Hf(NO3)4 adsorbed on a full inhibitor layer of acetic acid (bound by AcOH + OH* → C2H3O2* + H2O; 6.7 per nm²), less one molecule per cell, on amorphous HfO2 with 6.7 OH/nm² (1.19 nm² of surface per supercell) was studied in transition-state theory on rev-vdW-DF2//r²SCAN+rVV10 (remark: not checked against measurements; one patch of a glass that a learned potential made; with estimated vibrations), where its Arrhenius activation energy for molecular desorption (250 °C) equals 1.28 eV, its log10(k_des/s⁻¹) for molecular desorption at 150 °C equals 5.5, its log10(k_des/s⁻¹) for molecular desorption at 250 °C equals 8.4 and its log10(k_des/s⁻¹) for molecular desorption at 350 °C equals 10.3.

Within rev-vdW-DF2//r²SCAN+rVV10, the reaction Ru(dmbd)(CO)3 → Ru(dmbd)(CO)2* + CO (Ru(dmbd)(CO)3 = tricarbonyl(2,3-dimethylbutadiene)ruthenium) on (111)-oriented TiN terminated by a full monolayer of fluorine instead of the next plane of nitrogen (0.93 nm² of surface per supercell) (remark: r2SCAN+rVV10 missed its lab check on barriers; a higher saddle may lie on the way) is found to have an activation barrier relative to the adsorbed state of 1.75 eV and a TS energy relative to separated reactants of 1.29 eV.

Within transition-state theory on r²SCAN+rVV10, the reaction O-H* + RuCpEt(CO)2 → O-RuEt(CO)2* + CpH (RuCpEt(CO)2 = dicarbonyl(cyclopentadienyl)(ethyl)ruthenium) at a full inhibitor layer of acetic acid (bound by AcOH + OH* → C2H3O2* + H2O; 3.4 per nm²), less one molecule per cell, on amorphous SiO2 with 4.1 OH/nm² (in-plane cell area 1.45 nm², pressure of the gas 10 Pa) (remark: not checked against measurements; one patch of a glass that a learned potential made; the slab has a lower form; with estimated vibrations) is found to have an Arrhenius activation energy referenced to the adsorbed state at 250 °C of 1.40 eV, a base-10 logarithm of the Arrhenius A factor for reaction from the adsorbed precursor state in s⁻¹ at 250 °C of 12.3, a lg(k/s⁻¹) for the reaction starting from the adsorbed state, 250 °C of -1.2, a log10 kr (reverse reaction, kr in s⁻¹) at 250 °C of 7.4, an Arrhenius desorption energy E_des of the gaseous product, T = 250 °C of 0.92 eV and a log10 of the prefactor of desorption of the gaseous product in s⁻¹ at 250 °C of 16.6.

The reaction Ru(EtCp)2 → C14H17Ru* + H* (by C-H scission, on the surface's metal atoms; Ru(EtCp)2 = bis(ethylcyclopentadienyl)ruthenium) at a full inhibitor layer of (dimethylamino)trimethylsilane (bound by SiMe3(NMe2) → SiC3H9* + C2H6N*; 1.2 per nm²), less one molecule per cell, on (2×1)-O/W(110) with 1/2 ML of O at 3-fold sites (1.70 nm² of surface per supercell) was studied in r²SCAN+rVV10, where its reacting C···H separation at the transition state equals 1.57 angstrom, its reacting H···W separation at the transition state equals 2.12 angstrom and its reacting C···W separation at the transition state equals 2.27 angstrom.

The reaction [C5H14NSi]* + Hf(OiPr)4 → OiPr* + [C5H14NSi]Hf(OiPr)3* (Hf(OiPr)4 = tetraisopropoxohafnium) at a full inhibitor layer of (dimethylamino)trimethylsilane (bound by SiMe3(NMe2) → SiC5H14N* + ½ H2; 1.9 per nm²) on bare Ru(0001) (1.57 nm² cell, gas at 10 Pa) was studied in transition-state theory on rev-vdW-DF2//r²SCAN+rVV10 (remark: not checked against measurements; an unconfirmed saddle; with estimated vibrations), where its lg(k/s⁻¹) for the reaction starting from the adsorbed state, 250 °C equals -9.5.

Within transition-state theory on optB88-vdW//r²SCAN+rVV10, the reaction Ru(chd)(CO)3 → Ru(chd)(CO)2* + CO* (Ru(chd)(CO)3 = tricarbonyl(1,3-cyclohexadiene)ruthenium) at a full inhibitor layer of acetylacetone (enol) (bound by Hacac → C5H7O2* + ½ H2; 2.7 per nm²) on bare Cu(111) (1.48 nm² cell, gas at 10 Pa) (remark: not checked against measurements; an unconfirmed saddle; the inhibitors move aside, over an unknown barrier; with estimated vibrations) is found to have a log10(net TOF / s⁻¹) at 150 °C, without competing reactions of -9.9, a log10(net TOF / s⁻¹) at 250 °C, without competing reactions of -8.4 and a log10(net TOF / s⁻¹) at 350 °C, without competing reactions of -7.8.

Within transition-state theory on optB88-vdW//r²SCAN+rVV10, the reaction Ru(acac)2(CO)2 → RuC12H14O6* (in which the surface's Si-N bond parts; Ru(acac)2(CO)2 = bis(acetylacetonato)dicarbonylruthenium) on a-Si3N4 with 4.3 NH2/nm² and 4.3 NH/nm² (in-plane cell area 2.33 nm², pressure of the gas 10 Pa) (remark: r2SCAN+rVV10 missed its lab check on sticking probabilities; its edge-sharing tetrahedra may be unusually reactive; one patch of a glass that a learned potential made; the slab has a lower form) is found to have an Arrhenius activation energy referenced to the adsorbed state at 250 °C of 1.37 eV, a lg(k/s⁻¹) for the reaction starting from the adsorbed state, 250 °C of -2.2, a log10 kr (reverse reaction, kr in s⁻¹) at 250 °C of 0.2 and a log10(forward TOF / s⁻¹) at 250 °C, without the back reaction of -7.1.